{"compound": "Mo3VSe8", "space_group": "P-6m2", "system": "Mo-site Cr (Cr_Mo) (site 2 of 2), 1 of 9 replaced", "method": "LDA", "remark": "doubtful: it includes the strain energy of another functional's geometry", "substitution energy [eV]": 0.8}
{"compound": "KCuO2 (100) surface", "space_group": "Cmcm", "system": "t_film = 4.5 Å", "method": "r2SCAN", "electron affinity χ [eV]": 2.1}
{"compound": "Cd6SSe5", "space_group": "Cmmm", "system": "neutral Cd monovacancy (V_Cd) (site 2 of 4), supercell of 24 atoms", "method": "PBEsol", "DOS within ~0.4 eV of E_F [states/eV per atom]": 0.484}
{"compound": "Sr3AgIn", "system": "thin film exposing the (001) face, t_film ≈ 11 Å, surface ∥ parent {110}_tet, Sn replacing the outermost In", "method": "HISS", "remark": "doubtful", "DOS within ~0.2 eV of E_F [states/eV per atom]": 0.556}
{"compound": "Cd4MnS5", "space_group": "I-4", "method": "CAM-B3LYP", "calculated largest E_g near the Fermi energy [eV]": 4.612, "calculated HOMO-LUMO energy gap ΔE_HL [eV]": 4.612, "largest atomic spin magnetic moment [μB]": 4.449}
{"compound": "CaN6", "space_group": "Fddd", "system": "Se substituting for N (2-fold site), 1 in 36", "method": "DD-r2SCANH", "calculated largest E_g near the Fermi energy [eV]": 3.849, "calculated HOMO-LUMO energy gap ΔE_HL [eV]": 3.849, "M_tot per cell [μB]": 1, "largest atomic spin magnetic moment [μB]": 0.381}
{"compound": "MnCoGa2", "space_group": "P4/mmm", "system": "neutral Co monovacancy (V_Co), relative to the pure elements, supercell of 32 atoms", "method": "SevenNet-l3i5 (machine-learned potential)", "ΔE_f [eV]": 0.5}
{"compound": "CaPb3O2Po2", "space_group": "Imma", "method": "LDA", "m_e* [mₑ]": 0.26}
{"compound": "RhAl2 (10-10) surface", "space_group": "P-62m", "system": "t_film = 12.3 Å", "method": "MVS", "DOS within ~0.2 eV of E_F [states/eV per atom]": 0.383}
{"compound": "LaLu5IrTe2", "space_group": "Amm2", "method": "PBEsol", "bulk elastic modulus [GPa]": 65}
{"compound": "Cs2IBr3", "space_group": "Cm", "method": "PBEsol", "remark": "doubtful", "hole effective mass m_h* harmonically averaged over directions [mₑ]": 0.934}
{"compound": "VNi3", "system": "thin film exposing the (10-10) face, slab thickness of about 8 Å", "method": "HSEsol", "DOS within ~0.2 eV of E_F [states/eV per atom]": 0.371}
{"compound": "Y2RhSn (100) surface", "space_group": "P21/m", "system": "t_film = 17.4 Å", "method": "PBEsol", "specific surface energy [J m-2]": 1.1}
{"compound": "RhPdAs", "system": "thin film exposing the (10-10) face, slab thickness of about 11 Å, indexed in the ordered cell, Pd atoms nearest the surface replaced with Cu", "method": "PBEsol+DMFT", "maximum dynamically screened moment of a d shell in the paramagnetic state [μB]": 0.072, "largest unscreened (instantaneous) d-shell local moment [μB]": 1.179, "quasiparticle mass renormalization": 1.082}
{"compound": "Si4CGe3", "space_group": "I-42m", "method": "HSE12s+SOC", "calculated direct band gap [eV]": 0.738}
{"compound": "PNO", "space_group": "P32", "system": "N-site C (C_N), with 16.7% carbon", "method": "TPSS", "M_tot per cell [μB]": 1, "largest atomic spin magnetic moment [μB]": 0.378}
{"compound": "Sc4AgAl3", "space_group": "Pmmm", "system": "neutral Al-on-Sc antisite (next to 8 Al), 32-atom cell", "method": "r2SCAN", "DOS within ~0.4 eV of E_F [states/eV per atom]": 0.613}
{"compound": "Ca2Pd2Cu", "space_group": "Immm", "system": "(100) surface, 6.4 Å film", "method": "r2SCAN", "WF [eV]": 3.4}
{"compound": "Ti3Sb (101) surface", "space_group": "I4/mcm", "system": "t_film = 9.3 Å", "method": "r2SCAN+SOC", "remark": "doubtful: it includes the strain energy of another functional's geometry", "specific surface energy [J m-2]": 1.6}
{"compound": "DyIr2Si2 (100) surface", "space_group": "I4/mmm", "system": "t_film = 4.0 Å", "method": "PBEsol", "net magnetic moment μ [μB per atom]": 0.9}
{"compound": "SrCu3O4", "space_group": "P4/mmm", "system": "neutral O vacancy, 32-atom cell", "method": "PBEsol", "mean outward relaxation of the nearest neighbours around the defect [Å]": -0.071, "largest displacement of a host atom [Å]": 0.145}
{"compound": "LaYInGa", "space_group": "P4mm", "system": "neutral La antisite on the Y site (La_Y), supercell of 32 atoms", "method": "r2SCAN+D3(BJ)-ATM+SOC", "DOS within ~0.4 eV of E_F [states/eV per atom]": 0.558}
{"compound": "MnCo7", "space_group": "Fm-3m", "system": "neutral interstitial C atom (C_i), supercell of 32 atoms", "method": "r2SCAN+rVV10", "DOS within ~0.4 eV of E_F [states/eV per atom]": 0.724, "spin polarisation near the Fermi level [%]": -55.43, "largest atomic spin magnetic moment [μB]": 3.315}
{"compound": "C11b Cr2Al", "system": "Al-site Ge (Ge_Al), 1 of 9 replaced", "method": "r2SCAN", "DOS within ~0.4 eV of E_F [states/eV per atom]": 0.714}